DFT results

According to PBEsol, TaAg2 (space group Cmcm) has a volume of 16.8 Å³/atom.
According to PBEsol, CSi11 (space group Pmm2) has a volume of 18.1 Å³/atom.
According to HSE06, Cu6SnWSe4S4 (space group Imm2) (+0.8% biaxial strain in the (010) plane) has a volume of 21.8 Å³/atom.
At the PBEsol level, ordered AlP0.5As0.25Sb0.25 (space group P-4m2) shows a volume of 23.0 Å³/atom.
At the WC level, BaPdAlSi2 (space group I4mm) shows a volume of 20.4 Å³/atom.
At the LDA level, ordered AlP0.4As0.6 (space group I-4m2) (external pressure of 6 GPa) shows a volume of 20.0 Å³/atom.
According to M06-SX, B2AlInPAs3 (space group Cm) has a volume of 18.4 Å³/atom.
According to PBEsol, SrCaRhGa (space group R3m) has a volume of 29.6 Å³/atom.
According to HSE06, YNi4Ge (space group Cmmm) has a volume of 13.8 Å³/atom.
At the Stillinger-Weber (force field) level, ordered Hg0.2Zn0.8S0.8Te0.2 (space group R3m) shows a volume of 22.7 Å³/atom.
According to LDA, HfRhAu2 (space group P4/mmm) has a volume of 16.4 Å³/atom.
According to N12, In2Al3GaAs4P2 (space group Cm) (external pressure of 3 GPa) has a volume of 22.3 Å³/atom.
At the mBEEF level, MnAl (space group P4/mmm) (remark: doubtful) shows a volume of 13.9 Å³/atom.
At the TM level, La4O (space group Pm-3m) shows a volume of 27.5 Å³/atom.
According to LDA, MgHgTe2 (space group P-4m2) has a volume of 33.0 Å³/atom.
At the PBEsol level, MgZnY4Sc2N2 (space group I4/mmm) shows a volume of 20.2 Å³/atom.
At the rev-vdW-DF2 level, Mg2Cd3Se3Te2 (space group R3m) shows a volume of 30.6 Å³/atom.
At the MACE-MPA-0 (machine-learned potential) level, Ba2Sc2O5 (space group P4/mmm) shows a volume of 16.2 Å³/atom.
According to r2SCAN, BaSrBi2O2Se3 (space group Cm) has a volume of 25.9 Å³/atom.
According to vdW-DF3-opt1, Ti2Co2Al (space group Immm) has a volume of 13.4 Å³/atom.
At the r²SCAN+SOC level, HfVAl2 (space group P4/mmm) shows a volume of 16.3 Å³/atom.
At the optB88-vdW level, Pb3MgS3Se (space group R3m) shows a volume of 25.2 Å³/atom.
According to r2SCAN, YHfNbO6 (space group P-31c) has a volume of 13.1 Å³/atom.
At the SG4 level, HfIn3 (space group Fmmm) shows a volume of 21.6 Å³/atom.